tetragonal Fr$_2$ZnH$_4$ (I4/mmm) by GGA-PBEsol => elastic constant C13 7.55 GPa, elastic constant C33 24.96 GPa, elastic constant C44 8.68 GPa, Poisson's ratio (Hill average) 0.185, longitudinal speed of sound in a polycrystal 2.253 km/s, transverse speed of sound in a polycrystal 1.400 km/s
tetragonal TaRu$_5$Si$_4$ (P4/mmm), at a pressure of 4 GPa by r²SCAN => density of states within about 0.2 eV of the Fermi level 0.337 states/eV per atom
XA-type Mn$_2$FeAl, keeping the Mn$_2$FeGa lattice by GGA-PBEsol (remark: doubtful) => mean distance to the nearest neighbour 2.455 Å, mean distance from the Al site to its 8 nearest neighbours 2.455 Å
W2ZrTiN4 (P3m1) by r²SCAN => density 11.22 g/cm³, mean distance to the nearest neighbour 2.132 Å, lattice constant a 2.946 Å, lattice constant c 11.09 Å, mean distance from the W site to its 6 nearest neighbours 2.162 Å
CdPbTeO6 (P312) by GGA-PBEsol => bulk modulus 109 GPa
CaAs2O6 (C2/m) by GGA-PBEsol => hole mass (harmonic mean over directions) 2.205 m_e, shear modulus (Hill average) 22.20 GPa, Young's modulus (Hill average) 52.07 GPa, Poisson's ratio (Hill average) 0.173
orthorhombic cobalt monosilicide (Pnma), +1% [010] uniaxial strain by GFN1-xTB (tight binding) (remark: doubtful: it relaxed to a cell whose proportions differ from the given one's by over 8%) => volume 12.6 Å³/atom
orthorhombic CaMg$_2$PdPt (Cmcm) by N12 => density of states within about 0.4 eV of the Fermi level 0.366 states/eV per atom, energy of mixing from CaMg2Pt2 and CaMg2Pd2 in the I4/mmm structure -1.439 meV/atom
orthorhombic lithium metagermanate (P2$_1$2$_1$2$_1$) by r2SCAN+D3(BJ) => electron effective mass 0.51 m_e
monoclinic NbV$_3$Pd$_8$ (C2/m) by PET-OMat-S (machine-learned potential) => shear modulus (Hill average) 73.25 GPa, Young's modulus (Hill average) 193.9 GPa, Poisson's ratio (Hill average) 0.323, longitudinal speed of sound in a polycrystal 5.236 km/s, transverse speed of sound in a polycrystal 2.676 km/s, elastic Debye temperature 363.2 K
hexagonal Ti$_4$InO$_2$S (P$\bar{6}$m2) by SevenNet-l3i5 (machine-learned potential) => volume 13.4 Å³/atom
hexagonal AgF$_2$H (P6$_3$/mmc), applied [1$\bar{1}$00]–[0001] shear of +4.5% by HSE => computed smallest direct gap 3.596 eV
Pt2CuZn (Pmmm) by MACE-MPA-0 (machine-learned potential) => formation energy -0.38 eV/atom
monoclinic Rb$_2$PbCd$_2$Se$_4$ (C2/m), +3% [010] uniaxial strain by r²SCAN => volume 32.0 Å³/atom
CuAl5 (C2/m) by LDA => density of states within about 0.2 eV of the Fermi level 0.393 states/eV per atom
NiC2N2SeS (Cm), +3% uniaxial strain along [010], other dimensions held by rVV10 => lowest optical phonon at the zone centre (negative if imaginary) 99.44 cm⁻¹
tetragonal LiAgGa$_2$Se$_4$ (I$\bar{4}$2m) by GGA-PBEsol (remark: doubtful) => static dielectric constant 10.5
tetragonal LaAuZnGa$_2$ (I$\bar{4}$m2), keeping the LaCuZnGa$_2$ lattice by HSE => density of states within about 0.2 eV of the Fermi level 0.280 states/eV per atom
MnGa (Cmcm) by GGA-PBEsol => magnetic moment 1.23 μB/atom
Cd2Si2AsN3 (C2) by r²SCAN (remark: doubtful: it relaxed to a cell whose proportions differ from the given one's by over 8%) => formation energy -0.49 eV/atom
triclinic NaSr$_2$InI$_5$Br (P1) by HSE => computed band gap 4.01 eV
cubic MgScNi$_4$ (F$\bar{4}$3m) by HSE => formation energy -0.33 eV/atom
cubic YAu$_2$Cd (Fm$\bar{3}$m) by HSE => density of states within about 0.2 eV of the Fermi level 0.452 states/eV per atom, mean Fermi velocity 8.708 10⁵ m/s
monoclinic Ag$_2$Zn$_2$TeO$_6$ (C2/m) by GGA-PBEsol (remark: doubtful) => static dielectric constant 8.8
rhombohedral Be$_4$ZnSe$_5$ (R3m) by GGA-PBEsol => formation energy -0.75 eV/atom
NbTaAl2 (Cmmm) by LDA => density of states within about 0.2 eV of the Fermi level 0.441 states/eV per atom
cubic Ba$_2$ZrGeO$_6$ (Fm$\bar{3}$m), keeping the Ba$_2$ZrSnO$_6$ lattice by LDA => computed smallest direct gap 2.916 eV
monoclinic C$_2$I$_4$S$_2$ (P2$_1$/c) by rVV10 (remark: without LO-TO splitting) => highest zone-center phonon 731 cm-1
Al3P2As (Imm2) by r²SCAN (remark: without LO-TO splitting) => highest zone-center phonon 438 cm-1
Al6BSb7 (R3m) by PET-OMat-S (machine-learned potential) => elastic constant C44 25.99 GPa, Poisson's ratio (Hill average) 0.266, Vickers hardness (empirical estimate) 4.338 GPa, longitudinal speed of sound in a polycrystal 4.604 km/s, transverse speed of sound in a polycrystal 2.599 km/s, elastic Debye temperature 281.5 K
LaPO3 (R3m) by GGA-PBEsol => lowest optical phonon at the zone centre (negative if imaginary) 181.8 cm⁻¹, mean electronic relative permittivity 4.240, long-wavelength refractive index (mean over directions) 2.059, birefringence (extraordinary less ordinary index) -0.022
orthorhombic SrLuAuSTe$_2$ (Cmcm) by GGA-PBEsol => transverse speed of sound in a polycrystal 1.839 km/s, elastic Debye temperature 206.4 K